Calculated properties

compound & space group & case & theory & remark & result \\
\hline
acetylacetone in its enol form on bare Pt(111) & - & adsorbed as the whole molecule, 0.94 per square nanometre & r²SCAN+rVV10 & - & shortest bond length between an C atom of the adsorbate and an Pt atom of the surface 2.13 Å; shortest bond length between an O atom of the adsorbate and an Pt atom of the surface 2.09 Å; maximum change in C–O bond length upon adsorption 0.118 Å; largest Δd(C-C) on adsorption 0.073 Å; maximum change in O–H bond length upon adsorption -0.017 Å \\
zinc-blende SiGe & F-43m & interstitial Fe, an ordered alloy, in its lowest form at each charge & HSE & not checked against measurements & (+1/0) charge transition level above the VBM at -1.5% hydrostatic volume change 0.683 eV; (+1/0) charge transition level above the VBM at +1.5% hydrostatic volume change 0.759 eV; ε(+1/0) − E$_{VBM}$ at -2% (001) biaxial strain, lowest-energy orientation 0.556 eV; ε(+1/0) − E$_{VBM}$ at +2% (001) biaxial strain, lowest-energy orientation 0.613 eV; CTL (+1/0) from the valence band edge at -1% strain, [110] uniaxial loading, most favourable orientation 0.637 eV; CTL (+1/0) from the valence band edge at +1% strain, [110] uniaxial loading, most favourable orientation 0.699 eV \\
a-Si$_{2}$N$_{2}$O surface with 1.7 NH$_{2}$ nm⁻², 3.4 OH nm⁻² and 3.4 NH nm⁻² & - & reaction N-H* + HfCp(NMe2)3 → N-Hf(C5H5)(NMe2)2* + HNMe2 (HfCp(NMe2)3 = (cyclopentadienyl)tris(dimethylamido)hafnium), 1.18 nm² surface unit cell & HSE06-D3(BJ)//r²SCAN+rVV10 & not checked against measurements; its edge-sharing tetrahedra may be unusually reactive; one patch of a glass that a learned potential made; the slab has a lower form & reaction energy from the separated reactants to the adsorbed products -1.13 eV; net reaction energy with reactants and products at infinite separation -1.02 eV; energy cost of desorbing the volatile by-product 0.11 eV \\
polar orthorhombic (Pca21) Hf$_{0.5}$Zr$_{0.5}$O$_{2}$ with Ti on 6.25% of the cation sites & - & fully relaxed, one Hf$_{15}$Zr$_{15}$Ti$_{2}$O$_{64}$ special quasirandom structure (SQS), single-domain, x_1 along the long axis and x_3 along P, with P referenced to fluorite & HSE & not checked against measurements & piezoelectric coefficient e$_{33}$ -1.71 C m⁻²; piezoelectric coefficient e$_{31}$ -2.96 C m⁻²; piezoelectric coefficient e$_{32}$ -2.03 C m⁻²; piezoelectric coefficient e$_{15}$ -0.55 C m⁻²; piezoelectric coefficient e$_{24}$ 0.53 C m⁻² \\
aqueous reaction H3PO4 + Si(OH)3(OSi(OH)2(NHSiH3)) → SiH3(NH2) + Si(OH)2(OSi(OH)3)(OP(O)(OH)2) & - & 1 mol dm⁻³ in pure water, undissociated forms, no explicit solvent & LC-ωPBE-D3(BJ)/SMD//B3LYP-D4 & checked against only a few measurements & change in Gibbs energy on reaction at 25 °C -36.8 kJ mol⁻¹ \\
a-InGaO (In:Ga = 1:5) & - & Ga atom (bonded to 4 O at 1.83 to 1.97 Å), melt-quench model no. 2, without defects & r²SCAN & such values missed their lab check; a learned potential made the glass & C_Q(⁷¹Ga) 18.4 MHz; η$_{Q}$ 0.79 \\
wurtzite beryllium oxide & - & As incorporated on the Be sublattice & DD-RSH-CAM & - & d$_{NN}$(As–O) at q = +3 1.66 Å; off-center displacement of As (charge state +3) 0.03 Å; d$_{NN}$(As–O) at q = +1 1.80 Å; off-center displacement of As (charge state +1) 0.09 Å; d$_{NN}$(As–O) at q = 0 1.93 Å; off-center displacement of As (charge state 0) 0.33 Å \\
gas-phase dissociative ionization e⁻ + NMe2 → NMe⁺ (rearranged) + CH3 + 2 e⁻ & - & parent molecule: dimethylaminyl radical & ωB97M-V//ωB97X-D3(BJ) & not checked against measurements & thermodynamic threshold energy at 0 K 10.65 eV \\
CsCl-type LaIn & - & cell and coordinates from the r²SCAN meta-GGA & GGA-PBEsol & the lattice has imaginary phonons at 295 K in one or more functionals & ρ₀λ figure of merit in the constant-mean-free-path approximation 29.6 ×10⁻¹⁶ Ω m² \\
isolated Mo adatom on Co(0001) covered with 0.25 ML of S & - & - & RPBE & the added element's arrangement is assumed & d$_{TS}$(ad–Co), shortest, lowest-barrier hop 2.25 Å; z$_{TS}$ − z$_{top}$(clean) for the lowest-barrier hop 0.10 Å; net Bader charge at the saddle point of the lowest-energy hopping path 0.83 e; magnitude of the Hirshfeld atomic spin population N↑ − N↓ of the adatom at the easiest hop's saddle point 0.81 Bohr magnetons \\
amorphous mixed oxide of indium, gallium and zinc in the atomic proportions 2:1:2 & - & O atom (bonded to 1 Ga and 3 Zn; 2.99 Å from the defect) at an O vacancy holding one H (charge -1; as H on metal; the missing O was bonded to 1 In, 1 Ga and 2 Zn; nearest metals Ga at 1.5 Å, In at 1.9 Å, Zn at 2.2 Å, In at 3.0 Å and In at 3.6 Å) & r²SCAN & such values missed their lab check; a learned potential made the glass; metals trap two of the electrons, and in HSE06 such forms are almost never as stable as charge +1 & ¹⁷O quadrupole coupling constant (C_Q) -3.89 MHz; η$_{Q}$ 0.68 \\
wurtzite GaN & P63mc & Na on Ga's site, charge +1, spin 3/2, about C3v symmetry, nucleus: N with 3 Ga at 1.90 to 1.91 Å and 1 Na at 2.22 Å, 3.55 Å from the atom with the most spin & HSE & - & smallest-magnitude principal value of the ¹⁴N hyperfine tensor 1.58 MHz; ¹⁴N principal hyperfine coupling constant (middle by magnitude) 1.58 MHz; A(¹⁴N) principal value (largest in magnitude) 13.0 MHz; part of the ¹⁴N hyperfine constant a$_{iso}$ due to core-electron spin polarization -4.14 MHz \\
elementary step Al(C$_{2}$H$_{5}$)$_{3}$Cl* + Rh(PF$_{3}$)$_{2}$* → Al(C$_{2}$H$_{5}$)$_{2}$Cl* + Rh(C$_{2}$H$_{5}$)(PF$_{3}$)$_{2}$* on Al/Rh-terminated RhAl(110) & - & - & optB88-vdW//rev-vdW-DF2 & the same calculation in rev-vdW-DF2 missed its lab check; only an estimate, as no saddle converged; further bonds break past the saddle & activation barrier from reactants adsorbed at infinite separation 1.04 eV \\
amorphous InGaZnO4 (cooled at 3 K/ps) & - & O atom (bonded to 3 Ga; 3.14 Å from the defect) at an O vacancy holding one H (charge -1; as H on metal; the missing O was bonded to 2 In and 1 Zn; nearest metals In at 1.8 Å, In at 1.8 Å, Zn at 2.0 Å, Ga at 3.0 Å and Ga at 3.4 Å) & r²SCAN & such values missed their lab check; a learned potential made the glass; metals trap two of the electrons, and in HSE06 such forms are almost never as stable as charge +1 & ¹⁷O quadrupole coupling constant (C_Q) 6.24 MHz; η$_{Q}$ 0.63 \\
(0001) face of beta-Si$_{3}$N$_{4}$ bearing 6.0 NH$_{2}$ and 6.0 NH species per square nanometre & - & C atom (in C10H24MoN3; bonded to 3 H and C; one of 6 alike) of the adsorbed product of the step N-H* + Mo(NtBu)2(NMe2)2 → N-Mo(NtBu)2(NMe2)* + HNMe2, surface coverage 0.67 nm⁻² & r²SCAN ΔSCF on r²SCAN+rVV10 geometries & its lab check passed, but had no case like this; the product may have lower forms & binding energy E$_{b}$ of the carbon 1s level with respect to the vacuum level of the surface without adsorbates (calibrated to one measured line) 289.14 eV \\
pristine copper (111) substrate & - & C atom (in CO; bonded to O, and to 3 Cu of the surface) of reacted tricarbonyl(1,3-cyclohexadiene)ruthenium (split into C8H8O2Ru (on Cu) and CO (on Cu)), surface coverage 1.14 nm⁻² & PBEsol ΔSCF on r²SCAN+rVV10 geometries & not checked against measurements; other products may be lower & core-level C 1s binding-energy shift (relative to C bonded to O and Ru in gaseous Ru(chd)(CO)3, after adding the adsorbate-free surface's work function) -2.33 eV \\
diffusion of the Sc vacancy along the coincidence interface of Al3Sc(111) with Ta-terminated WC-type TaN(0001) & - & 1:4 surface unit cells, twist angle 0°, in-plane strain in TaN of -1.6% and -1.6% & RPBE & the same calculation in r2SCAN missed its lab check; an idealized interface & point-defect segregation energy from bulk Al$_{3}$Sc (negative if exothermic) 0.25 eV \\
α-quartz SiO2 & P3221 & F on O's site next to P on Si's site, charge -2, atom: F with 1 Si at 1.71 Å, part of the defect & r²SCAN ΔSCF & such values missed their lab check, which had only other elements & F 1s core-level shift with respect to F_O in the +1 charge state -7.72 eV; initial-state component of the F 1s XPS chemical shift, referenced to fluorine substituting for oxygen in the +1 charge state -7.27 eV; final-state screening term in ΔE$_{B}$(F 1s) relative to F_O(q = +1) -0.45 eV \\
clean (110) surface of tungsten & - & reaction Hf(OtBu)4 → C16H35HfO4* + H* (by C-H scission; Hf(OtBu)4 = tetrakis(tert-butoxo)hafnium) at a full inhibitor layer of acetylacetone (enol) (bound by Hacac → C5H7O2* + ½ H2; 2.7 per nm²), less one molecule per cell,, surface cell area 1.48 nm², p = 10 Pa & transition-state theory on rev-vdW-DF2//r²SCAN+rVV10 & not checked against measurements; its electronic state is in doubt; with estimated vibrations & Arrhenius activation energy at 250 °C, relative to the adsorbed state 0.39 eV; lg(k/s⁻¹) for the reaction starting from the adsorbed state, 250 °C 6.0 \\
monoclinic hafnium oxide & P2$_{1}$/c, #14 & C incorporated on the O sublattice, O site, CN = 4 (Hf), d$_{avg}$ = 2.20 Å, M = 1 μB (q = -1), 0 μB (q = -2) & r²SCAN & one charge is never the lowest (negative U); the host also self-traps holes; such barriers missed their lab check, and real ones can be far lower & non-radiative hole-capture barrier by Marcus theory, starting from charge state -2 0.50 eV \\
V_O defect in the vicinity of the polar-face 4H-SiC/nitrided SiO$_{2}$ interface & - & in amorphous SiO$_{2}$, 3.4 Å from interface 2 (nitrided SiO$_{2}$ on C-face 4H-SiC(000$\bar{1}$)), site bonded to 2 Si & HSE & one site in one model & net magnetic moment (spin only) in charge state 0 0.00 Bohr magnetons; shortest Si-Si distance across the vacancy in charge state 0 2.36 Å \\
gaseous BiMe2(NHMe) & - & - & PBE0-D3(BJ) & - & shortest Bi–C bond distance between the central atom and a ligand 2.243 Å; longest Bi–C coordination distance at the Bi center 2.257 Å; d(Bi-N), centre to ligand 2.146 Å; IAO charge on the central Bi 0.86 e; central-atom Bi charge from Bader charge analysis 1.12 e \\
Si(111), with one H on each top Si atom & - & etch step (*Si)3SiCl + HCl(g) → (*Si)2SiCl2 + *SiH (HCl breaking the Si-Si back bond), 1.15 nm² cell & ωB97M-V//r²SCAN+rVV10 & not checked against measurements & E$_{ads}$ before reaction (negative = bound) -0.18 eV \\
3R-molybdenum disulfide & - & Ni incorporated on the Mo sublattice & r²SCAN+rVV10 & this charge state isn't settled & net atomic charge of Ni from Bader analysis, defect charge state -1 0.58 e; net atomic charge of Ni from Bader analysis, defect charge state -2 0.57 e \\